Formula & Case & Method & Remark & Result \\
\hline
adsorbed SiBr3Cl on the Si termination of C49-TiSi2(021) (indexed with a < c < b) & - & RPBE//rev-vdW-DF2 & the same calculation in rev-vdW-DF2 missed its lab check & energy of adsorption (negative = exothermic) 0.23 eV; formation energy relative to HCl(g), SiH4(g), HBr(g) and H2(g) -2.43 eV \\
3-hexyne adsorbed on bare TiN(100) & molecular adsorption, coverage 0.86 nm⁻² & r2SCAN+rVV10 & this method missed its lab check; a bond of the surface opens & adsorption energy, defined as E(adsorbate/surface) − E(surface) − E(free adsorbate) -1.06 eV \\
SiH2Cl2 on Si-terminated CoSi2(111) & - & rev-vdW-DF2 & this method missed its lab check & energy of adsorption (negative = exothermic) -0.35 eV; E_form (ref. HCl(g), SiH4(g), H2(g)) -1.94 eV \\
SiH2(NMe2)2 adsorbed on α-quartz SiO2(0001) with 9.7 geminal silanols per nm² & molecular adsorption, coverage 0.70 nm⁻² & HSE06-D3//r2SCAN+rVV10 & the same calculation in r2SCAN+rVV10 missed its lab check & adsorption energy, defined as E(adsorbate/surface) − E(surface) − E(free adsorbate) -0.64 eV \\
NO adsorbed on amorphous Al2O3 (F: 7.2 nm⁻²) & molecular adsorption, coverage 0.90 nm⁻² & rev-vdW-DF2//r2SCAN+rVV10 & not checked against measurements; one small patch, and a learned potential made the glass; the surface is metastable, as it has a lower form & adsorption energy, defined as E(adsorbate/surface) − E(surface) − E(free adsorbate) -0.48 eV \\
SiCl4 adsorbate on OH/NH-terminated β-Si3N4(0001) (6.0 OH nm⁻², 6.0 NH nm⁻²) & molecular adsorption, coverage 0.67 nm⁻² & HSE06-D3//r2SCAN+rVV10 & not checked against measurements; the surface is metastable, as it has a lower form & adsorption energy, defined as E(adsorbate/surface) − E(surface) − E(free adsorbate) -0.48 eV \\
AlMe2Cl adsorbed on fluorinated MgO(111), with 13.1 bridging F per nm² & molecular adsorption, coverage 1.09 nm⁻² & HSE06-D3//r2SCAN+rVV10 & not checked against measurements; counts from the monomer, though the vapour can be largely dimers & adsorption energy, defined as E(adsorbate/surface) − E(surface) − E(free adsorbate) -0.68 eV \\
NH3 on Rh(111) at an initial Cp coverage of 1.9 nm⁻² & slab area 1.57 × 10⁻¹⁴ cm² per cell & r2SCAN+rVV10//rev-vdW-DF2 & the same calculation in rev-vdW-DF2 missed its lab check on clean surfaces; the slab's lower magnetic state isn't used & energy of adsorption (negative = exothermic) -1.00 eV \\
CH3OH/Co(0001) & - & RPBE//rev-vdW-DF2 & the same calculation in rev-vdW-DF2 missed its lab check & energy of adsorption (negative = exothermic) 0.00 eV; E_form (ref. CH4(g), H2O(g), H2(g)) 1.29 eV \\
Ti(OMe)4 adsorbed on bare Mo(110) & molecular adsorption, coverage 0.89 nm⁻² & r2SCAN+rVV10 & this method missed its lab check; counts from the monomer, though the vapour can be largely dimers & adsorption energy, defined as E(adsorbate/surface) − E(surface) − E(free adsorbate) -3.42 eV \\
HfCl4 on the unpassivated (111) face of bixbyite-phase Y2O3 & molecular adsorption, coverage 0.52 nm⁻² & RPBE-D3//r2SCAN+rVV10 & not checked against measurements; at best metastable, as a reacted form is lower in r2SCAN+rVV10 & adsorption energy, defined as E(adsorbate/surface) − E(surface) − E(free adsorbate) -3.24 eV \\
Si(nPr)(OMe)3 adsorbed on Si0.5Ge0.5(100)-(2×1), with one H on each dimer atom & molecular adsorption, coverage 0.41 nm⁻² & HSE06-D3//r2SCAN+rVV10 & not checked against measurements; one random arrangement of the alloy & adsorption energy, defined as E(adsorbate/surface) − E(surface) − E(free adsorbate) -0.61 eV \\
AlMe2(OiPr) adsorbed on fluorinated β-Ga2O3(010), with 2.9 terminal F and 8.7 bridging F per nm² & molecular adsorption, coverage 0.73 nm⁻² & HSE06-D3//r2SCAN+rVV10 & not checked against measurements; counts from the monomer, though the vapour can be largely dimers; the surface is metastable, as it has a lower form; at best metastable, as a reacted form is lower in r2SCAN+rVV10; a bond of the surface opens & adsorption energy, defined as E(adsorbate/surface) − E(surface) − E(free adsorbate) -3.13 eV \\
TiCl4 adsorbed on the clean NiO(100) surface & molecular adsorption, coverage 0.73 nm⁻² & rev-vdW-DF2//r2SCAN+rVV10 & not checked against measurements; no Hubbard U & adsorption energy, defined as E(adsorbate/surface) − E(surface) − E(free adsorbate) -2.61 eV \\
CO2 on O-precovered Ir(111) (5.8 O/nm²) & slab area 1.03 × 10⁻¹⁴ cm² per cell & r2SCAN+rVV10//rev-vdW-DF2 & the same calculation in rev-vdW-DF2 missed its lab check on clean surfaces & energy of adsorption (negative = exothermic) -0.37 eV; ΔΔE_ads vs. clean surface (positive = weaker binding) -0.11 eV \\
adsorbed H2O on 4H-SiC(000-1):H with every surface C site bearing one H & molecular adsorption, coverage 1.02 nm⁻² & RPBE-D3//r2SCAN+rVV10 & not checked against measurements & adsorption energy, defined as E(adsorbate/surface) − E(surface) − E(free adsorbate) -0.17 eV \\
CH3C(CH2)CH3 adsorbed on Mo/N-terminated β-Mo2N(001) & - & r2SCAN+rVV10//rev-vdW-DF2 & the same calculation in rev-vdW-DF2 missed its lab check & energy of adsorption (negative = exothermic) -1.68 eV; formation energy (reference species: CH4(g), H2(g)) 2.02 eV \\
Si3H8 on Si-terminated NiSi2(111) & - & r2SCAN+rVV10//rev-vdW-DF2 & the same calculation in rev-vdW-DF2 missed its lab check & energy of adsorption (negative = exothermic) -0.51 eV; formation energy (reference species: SiH4(g), H2(g)) -0.32 eV \\
Al/Rh-terminated RhAl(110) with adsorbed CO2 & - & optB88-vdW//rev-vdW-DF2 & the same calculation in rev-vdW-DF2 missed its lab check & energy of adsorption (negative = exothermic) -0.55 eV; E_form (ref. H2O(g), CH4(g), H2(g)) 1.33 eV \\
(3-aminopropyl)triethoxysilane adsorbed on bare W(110) & coverage 0.67 per nm², intact & vdW-DF2 & the same calculation in r2SCAN+rVV10 missed its lab check & adsorption energy, defined as E(adsorbate/surface) − E(surface) − E(free adsorbate) -1.55 eV \\
adsorbed SiH2Cl2 on hydroxylated hexagonal-phase La2O3(0001) with a hydroxyl density of 10.0 OH nm⁻² & molecular adsorption, coverage 0.83 nm⁻² & r2SCAN+rVV10 & not checked against measurements; partly dissociated, with a bond stretched by over 18%; one of several forms of this termination; the surface is metastable, as it has a lower form; at best metastable, as a reacted form is lower in r2SCAN+rVV10; a bond of the surface opens & adsorption energy, defined as E(adsorbate/surface) − E(surface) − E(free adsorbate) -2.05 eV \\
bare Cu(111) with adsorbed Fe(acac)3 & molecular adsorption, coverage 0.67 nm⁻² & r2SCAN+rVV10 & this method missed its lab check; partly dissociated, with a bond stretched by over 18% & adsorption energy, defined as E(adsorbate/surface) − E(surface) − E(free adsorbate) -2.06 eV \\
trisilylamine adsorbed on Ge(100)-(2×1), with one H on each dimer atom & molecular adsorption, coverage 0.78 nm⁻² & HSE06-D3//r2SCAN+rVV10 & not checked against measurements & adsorption energy, defined as E(adsorbate/surface) − E(surface) − E(free adsorbate) -0.65 eV \\
NiCp2 adsorbed on Si(100)-(2×1), with one H on each dimer atom & molecular adsorption, coverage 0.85 nm⁻² & RPBE-D3//r2SCAN+rVV10 & not checked against measurements; at best metastable, as a reacted form is lower in r2SCAN+rVV10 & adsorption energy, defined as E(adsorbate/surface) − E(surface) − E(free adsorbate) -0.46 eV \\